Calculated properties

Formula  System  Functional  Upward displacement of the Ti atom at 62.88 fs [Å]  Upward displacement of the Ti atom at 79.63 fs [Å]  Upward displacement of the Ti atom at 96.47 fs [Å]  Upward displacement of the Ti atom at 116.12 fs [Å]
initially clean TiN(100) with 8.4 O atoms added per nm²  recoil ejection of Ti from the surface, 0 K, 0.71 nm² cell, one trajectory: Ti kicked outward along the normal with 19.31 eV, 1 Ti-N and 4 Ti-O bonds to the surface, 0.25 Å below the topmost atom  r²SCAN molecular dynamics  3.56  4.07  4.52  5.01